Mg4VO5 (I4/m)
functional: Boltzmann equation in r2SCAN+U
remark: without scattering by spins
lowest directional κL at 300 K (r2SCAN+U, phonon BTE): 33.13 W/m·K
mean phonon thermal conductivity κph at 300 K calculated using r2SCAN with a Hubbard U correction: 33.6 W/m·K

iron orthogermanate (Fd-3m)
functional: Boltzmann equation in r2SCAN+U
remark: without scattering by spins
lowest directional κL at 300 K (r2SCAN+U, phonon BTE): 12.72 W/m·K
mean phonon thermal conductivity κph at 300 K calculated using r2SCAN with a Hubbard U correction: 13.43 W/m·K

CaCo2O4 (I41/a)
functional: Boltzmann equation in r2SCAN+U+rVV10
remark: without scattering by spins
lowest directional κL at 300 K (r2SCAN+U, phonon BTE): 5.38 W/m·K
ratio of maximum to minimum directional lattice thermal conductivity at 300 K from the Boltzmann transport equation with r2SCAN+U: 1.56
average lattice thermal conductivity at 300 K (dispersion-corrected r2SCAN+U): 6.4 W/m·K

MgMo2O4 (Fd-3m)
functional: Boltzmann equation in r2SCAN+U+rVV10
remark: without scattering by spins
lowest directional κL at 300 K (r2SCAN+U, phonon BTE): 29.27 W/m·K
ratio of maximum to minimum directional lattice thermal conductivity at 300 K from the Boltzmann transport equation with r2SCAN+U: 1.00
directionally averaged κL at 300 K (BTE, r2SCAN+U): 29.27 W/m·K
average lattice thermal conductivity at 300 K for a grain size of 20 nm (r2SCAN+U+rVV10): 6.23 W/m·K

vanadium(III) oxychloride (Pmmn)
functional: Boltzmann equation in r2SCAN+U+rVV10
remark: without scattering by spins
lowest directional κL at 300 K (r2SCAN+U, phonon BTE): 1.58 W/m·K
lattice thermal conductivity anisotropy ratio κ_max/κ_min at 300 K (dispersion-corrected r2SCAN+U): 14.91
directionally averaged κL at 300 K (BTE, r2SCAN+U): 15.28 W/m·K